{"formula": "4H-silicon carbide", "sg": "P6_3mc", "case": "interstitial titanium, 4H polytype, charge +1, spin 3/2, about C3v symmetry, nucleus: Si with 4 C at 1.86 to 1.97 Å and 1 Ti at 2.47 Å, 2.47 Å from the atom with the most spin, mean of 3 alike", "xc": "HSE06", "remark": "the isotropic part lacks core polarization", "²⁹Si isotropic hyperfine coupling constant [MHz]": 9.39, "anisotropic part b of the silicon-29 hyperfine interaction (where A∥ = a + 2b) [MHz]": 0.34}
{"formula": "gas-phase reaction Ru(chd)(CO)2 + Si(CH3)(OSiH3)3 → Ru(Si(OSiH3)3)(CH3)(chd)(CO)2", "case": "second reactant: a molecular model of a methyl; surface modeled: a low-k organosilicate; chd: 1,3-cyclohexadiene", "xc": "ωB97X-D3(BJ)", "reaction entropy change ΔS at 298 K and a pressure of 1 bar [J/(mol K)]": -208.7, "zero-point vibrational energy contribution to the heat of reaction [kJ mol⁻¹]": 7.9}
{"formula": "OH-terminated amorphous Al2O3 (7.2 OH nm⁻²)", "case": "C atom (bonded to O and 2 C; one of 2 alike) of intact adsorbed acetylacetone (enol), coverage = 0.90/nm2", "xc": "r2SCAN ΔSCF on r2SCAN+rVV10 geometries", "remark": "one small patch, and a learned potential made the glass; the surface is metastable, as it has a lower form; less sure, as electrons probably drifted into a level that the hole pulls down", "C 1s XPS binding energy referred to the vacuum level of the surface before adsorption and calibrated to a single measured peak [eV]": 293.09}
{"formula": "gas-phase dissociation GaMe2(SMe)⁻ → GaMe(SMe) + CH3⁻", "xc": "ωB97M-V//ωB97X-D3(BJ)", "remark": "not checked against measurements", "dissociation energy at 0 K [eV]": 3.25}
{"formula": "the gas-phase dissociative ionization e⁻ + c-Si6H12 → H11Si6 (SMILES [SiH]1[SiH2][SiH2][SiH2][SiH2][SiH2]1) + H⁺ + 2 e⁻", "case": "parent molecule: cyclohexasilane", "xc": "ωB97M-V//ωB97X-D3(BJ)", "remark": "not checked against measurements", "reaction threshold energy from thermochemistry at 0 K [eV]": 17.09}
{"formula": "clean (0001) surface of ruthenium", "case": "(1-ethyl-1,4-cyclohexadiene)(ethylbenzene)ruthenium adsorbed on a full inhibitor layer of trimethoxy(propyl)silane (bound by Si(nPr)(OMe)3 → SiC6H15O3* + ½ H2; 1.9 per nm²), surface cell area 1.57 nm²", "xc": "rev-vdW-DF2//r2SCAN+rVV10", "remark": "not checked against measurements", "adsorption energy of the intact molecule, negative when bound [eV]": -0.73}
{"formula": "amorphous InGaZnO4 of low density (5.24 g/cm³)", "case": "Zn atom (bonded to 4 O; 3.58 Å from the defect) at an O vacancy holding one H (charge +1; as H on metal; the missing O was bonded to 1 Ga and 2 Zn; nearest metals Ga at 1.9 Å, Zn at 2.1 Å, Zn at 2.2 Å, Zn at 3.0 Å and Ga at 3.0 Å)", "xc": "LAK on r2SCAN geometries", "remark": "such values missed their lab check; a learned potential made the glass; includes a lasting rearrangement of the glass", "C_Q(⁶⁷Zn) [MHz]": -15.1}
{"formula": "reaction Al(N(CH3)2)Cl2* → AlCl2* + N(CH3)2* on Al-terminated θ-CuAl2(001)", "xc": "harmonic transition-state theory on rev-vdW-DF2", "remark": "this method missed its lab check on barriers", "log₁₀ of the forward rate constant kf (s⁻¹) at 200 °C": 3.4, "log₁₀ of the forward rate constant kf (s⁻¹) at 300 °C": 5.1, "log₁₀ of the forward rate constant kf (s⁻¹) at 400 °C": 6.4, "300 °C reverse rate constant per site at unit coverages, log10(k/s⁻¹)": 8.5, "reactive sticking coefficient at 300 °C (log10)": 0.0}
{"formula": "amorphous phase of In-Ga-Zn-O with 1:1:2 cation stoichiometry", "case": "In atom (with a share of the trapped electrons; neighbours O at 2.13, 2.16, 2.22 and 2.28 Å; nearest metal In at 2.94 Å; 2.8 Å from the defect) at interstitial H (charge -1; as a hydroxyl; nearest metals Zn at 2.3 Å, In at 2.5 Å, In at 2.8 Å, Zn at 2.8 Å and Ga at 3.1 Å)", "xc": "LAK on r2SCAN geometries", "remark": "such values missed their lab check, which had only other elements; a learned potential made the glass; it may ionize in a larger cell; metals trap two of the electrons, and in HSE06 such forms are almost never as stable as charge +1; includes a lasting rearrangement of the glass", "¹¹⁵In NMR quadrupolar coupling parameter C_Q [MHz]": 172, "asymmetry parameter η of the electric field gradient tensor": 0.32}
{"formula": "polar orthorhombic (Pca21) ZrO2 with Gd on 6.25% of the cation sites and compensating vacancies on 1.56% of the O sites", "case": "stress-free, one quasi-random Zr30Gd2O63 cell, uniform polarization reversal through the tetragonal structure", "xc": "r2SCAN+rVV10", "remark": "this method missed its lab check; real films switch at far lower fields", "intrinsic Ec from the steepest slope of the path (forward) [MV/cm]": 7.3, "intrinsic coercive field for backward switching, from the steepest slope of the energy path [MV/cm]": 5.3}
{"formula": "amorphous HfO2 surface with an OH density of 6.7 nm⁻²", "case": "reaction C2H5O* + H* → EtOH at a full inhibitor layer of ethanol (bound by EtOH + OH* → C2H5O* + H2O; 5.9 per nm²), surface cell area 1.19 nm²", "xc": "transition-state theory on ωB97M-V//r2SCAN+rVV10", "remark": "r2SCAN+rVV10 missed its lab check on layers' densities and losses; one patch of a glass that a learned potential made; the loss may only thin the layer", "log10 of the net rate per site in s⁻¹ at 150 °C, ignoring competing reactions": 5.7, "log10 of the net rate per site in s⁻¹ at 250 °C, ignoring competing reactions": 7.9, "log10 of the net rate per site in s⁻¹ at 350 °C, ignoring competing reactions": 9.1, "log10 of the net rate per site in s⁻¹ at 450 °C, ignoring competing reactions": 9.8}
{"formula": "NH2 adsorbed on the Rh(111) surface with 1.3 preadsorbed acetylacetonate ligands per nm²", "case": "1.57 nm² cell, acac: acetylacetonate", "xc": "RPBE//rev-vdW-DF2", "remark": "the same calculation in rev-vdW-DF2 missed its lab check on clean surfaces; the clean surface's cell may differ in width", "adsorption energy penalty vs. the clean surface (positive = weaker binding) [eV]": 0.03}
{"formula": "wurtzite AlN with Sc on 16.7% of the cation sites, with the dopants confined to every second basal plane", "case": "stress-free, Al40Sc8N48 cell", "xc": "PBEsol", "cell parameter a [Å]": 3.184, "cell length c [Å]": 5.015}
{"formula": "polar dissociation of an isolated In(NCO)2 molecule to In(NCO)⁺ and NCO⁻ by electron impact", "xc": "B2GP-PLYP-D3(BJ)//ωB97X-D3(BJ)", "remark": "not checked against measurements", "reaction threshold energy from thermochemistry at 0 K [eV]": 7.57}
{"formula": "Cu_Ti in a-TiN", "case": "sample mean, one value per site", "xc": "r2SCAN", "remark": "not checked against measurements; a learned potential made the glass; sites were chosen for an easy hop of the host's atom", "solute–vacancy binding energy for an adjacent Ti vacancy (positive = attraction) [eV]": -0.24}
{"formula": "antipolar orthorhombic (Pbca) HfO2 with Ca on 3.12% of the cation sites and compensating vacancies on 1.56% of the O sites", "case": "clamped to the polar phase's (111) plane at -2% biaxial strain, in its own lowest orientation, one quasi-random Hf31CaO63 cell", "xc": "PBEsol", "remark": "not checked against measurements", "smallest of the three pseudocubic lattice parameters [Å]": 4.966, "intermediate pseudo-cubic cell parameter [Å]": 5.034, "largest pseudocubic lattice parameter [Å]": 5.188}